{"formula": "ilmenite-type cobalt titanate", "case": "(0001)-oriented surface, slab thickness = 18.4 Å", "xc": "PBEsol", "surface formation energy [J m⁻²]": 0.90}
{"formula": "HfNb2Si4Ti", "sg": "R3m", "case": "neutral Si vacancy (next to 3 Hf and 3 Ti), 32 atoms per supercell", "xc": "LAK", "near-Fermi-level density of states (DOS, window half-width ≈ 0.4 eV) [states/eV per atom]": 0.546}
{"formula": "ordered W0.5Mo0.5Te2", "sg": "Pmmn", "xc": "LDA", "remark": "doubtful", "electron effective mass [m_0]": 0.49}
{"formula": "ordered FeSn0.5Ge0.5", "sg": "P-6m2", "case": "Ga on the Sn site (site 3 of 3), 16.7% Ga-doped", "xc": "optB88-vdW", "near-Fermi-level density of states (DOS, window half-width ≈ 0.4 eV) [states/eV per atom]": 0.774, "spin polarization near E_F [%]": -47.35, "net spin magnetisation per cell [μ_B]": 17.57, "largest on-site spin moment [μ_B]": 1.557}
{"formula": "S2Se2SnZr", "sg": "Pm", "case": "two-dimensional structure, 2-layer slab", "xc": "MS2", "remark": "doubtful", "E_vac − E_F [eV]": 6.12}
{"formula": "Br8Co3Zn", "case": "two-dimensional structure", "xc": "PBEsol", "ionisation energy [eV]": 5.83}
{"formula": "ordered Sn0.375Si0.125Ge0.5", "sg": "P3m1", "case": "neutral Ge vacancy (site 2 of 4), 32 atoms per supercell", "xc": "r²SCAN+rVV10", "calculated electronic gap between occupied and empty levels [eV]": 0.000}
{"formula": "Al4As3In2P3", "sg": "Cm", "xc": "PBEsol", "calculated widest DOS gap near the Fermi level E_F [eV]": 1.385, "calculated electronic gap between occupied and empty levels [eV]": 1.385}